DFT results

Compound; Symmetry; System; Functional; Result
HfTaTiVSi8; Cm, monoclinic; -1% uniaxial strain along [010]; PBEsol; "longest distance from Si to its first shell of neighbours 2.839 Å; mean transverse strain 0.321 %"
CoNi3Si8; C2/m, monoclinic; +1.5% biaxial strain in the (010) plane; PBE; "longest distance from Si to its first shell of neighbours 2.718 Å; strain normal to the (010) plane -1.155 %"
SnSi7; Pm, monoclinic; -0.75% biaxial strain in the (100) plane; PBE; "longest distance from Si to its first shell of neighbours 2.589 Å; strain normal to the (100) plane 0.250 %"
Ni4Si3Ge; Pm; +2% uniaxial strain along [100]; PBE; "longest distance from Si to its first shell of neighbours 2.749 Å; mean transverse strain -0.669 %"
GeSiO4; Cmmm, orthorhombic; at 8 GPa; PBE; "longest distance from Si to its first shell of neighbours 1.798 Å; change in volume -3.139 %"
C49 titanium disilicide; -; -; PBEsol; longest distance from Si to its first shell of neighbours 3.100 Å
Ti2Ta2Si3Ge; Pmm2, orthorhombic; +2.4% biaxial strain in the (001) plane; PBEsol; "longest distance from Si to its first shell of neighbours 3.097 Å; strain normal to the (001) plane -2.928 %"
PtPdSi2; Pmn21; +1.6% biaxial strain in the (100) plane; PBEsol; "longest distance from Si to its first shell of neighbours 2.827 Å; strain normal to the (100) plane -2.040 %"
CaFeSi2O6; C2/c, monoclinic; -0.75% uniaxial strain along [001]; r²SCAN; "longest distance from Si to its first shell of neighbours 1.683 Å; mean transverse strain 0.299 %"
SnGe4Si7; Cm, monoclinic; +0.75% uniaxial strain along [010]; r²SCAN; "longest distance from Si to its first shell of neighbours 2.540 Å; mean transverse strain -0.147 %"
orthorhombic tridymite (silica); C2221, orthorhombic; +1.5% uniaxial strain along [010]; PBEsol; "longest distance from Si to its first shell of neighbours 1.621 Å; mean transverse strain -0.064 %"
WTi2VSi4; Pmm2, orthorhombic; -0.75% biaxial strain in the (001) plane; PBE; "longest distance from Si to its first shell of neighbours 3.100 Å; strain normal to the (001) plane 0.899 %"
Zr2MoRu3Si3; Amm2, orthorhombic; +0.75% biaxial strain in the (001) plane; r²SCAN; "longest distance from Si to its first shell of neighbours 2.800 Å; strain normal to the (001) plane -0.644 %"
HfTiSi4; Amm2, orthorhombic; -0.75% uniaxial strain along [100]; PBE; "longest distance from Si to its first shell of neighbours 2.809 Å; mean transverse strain 0.219 %"
CoNiGeSi; Pmn21, orthorhombic; -2.25% uniaxial strain along [100]; PBE; longest distance from Si to its first shell of neighbours 2.722 Å
GeSi7; Pmm2, orthorhombic; -; PBEsol; longest distance from Si to its first shell of neighbours 2.396 Å
HfTa2ZrSi4; Pmm2, orthorhombic; +1% biaxial strain in the (001) plane; r²SCAN; "longest distance from Si to its first shell of neighbours 3.072 Å; strain normal to the (001) plane -1.310 %"
Ti4Si3Ge; P2/m, monoclinic; +1% biaxial strain in the (100) plane; r²SCAN; "longest distance from Si to its first shell of neighbours 3.000 Å; strain normal to the (100) plane -1.076 %"
CoPtSi2; Pmc21, orthorhombic; +2.25% biaxial strain in the (001) plane; PBEsol; "longest distance from Si to its first shell of neighbours 2.749 Å; strain normal to the (001) plane -1.588 %"
NbMoTiVSi4; Pmm2, orthorhombic; -1.2% biaxial strain in the (010) plane; PBEsol; "longest distance from Si to its first shell of neighbours 3.048 Å; strain normal to the (010) plane 1.057 %"
LaTiFe4Si4; C2/m, monoclinic; +3% uniaxial strain along [010]; PBE; "longest distance from Si to its first shell of neighbours 2.473 Å; mean transverse strain -0.960 %"
IrNi3Si4; Pm, monoclinic; +1.5% biaxial strain in the (010) plane; r²SCAN; "longest distance from Si to its first shell of neighbours 2.679 Å; strain normal to the (010) plane -2.332 %"
MnP-type nickel monosilicide; -; +0.8% biaxial strain in the (001) plane; PBEsol; "longest distance from Si to its first shell of neighbours 2.685 Å; strain normal to the (001) plane -0.850 %"
PbSiGe2; Pmm2, orthorhombic; -; PBEsol; longest distance from Si to its first shell of neighbours 2.637 Å
CoPd3Ge2Si2; Pm, monoclinic; at 3 GPa; r²SCAN; "longest distance from Si to its first shell of neighbours 2.690 Å; change in volume -1.782 %"
SnSiO4; Pmmm; at 20 GPa; r²SCAN; "longest distance from Si to its first shell of neighbours 1.922 Å; change in volume -6.697 %"
HfTi3Si8; C222, orthorhombic; +1% biaxial strain in the (001) plane; LDA; "longest distance from Si to its first shell of neighbours 3.288 Å; strain normal to the (001) plane -0.401 %"
ZrNbTa2Si4; Pmmm; at 3 GPa; PBEsol; "longest distance from Si to its first shell of neighbours 3.010 Å; change in volume -1.752 %"
wurtzite-derived zinc silicon nitride; -; -; r²SCAN; longest distance from Si to its first shell of neighbours 1.751 Å
Ti2MoPtSi4; Pm; at 8 GPa; PBEsol; "longest distance from Si to its first shell of neighbours 2.793 Å; change in volume -4.465 %"
SiGe; Imm2, orthorhombic; -; PBEsol; longest distance from Si to its first shell of neighbours 2.422 Å
TiTaSi4; Amm2, orthorhombic; +1.5% biaxial strain in the (001) plane; PBEsol; "longest distance from Si to its first shell of neighbours 2.766 Å; strain normal to the (001) plane -1.434 %"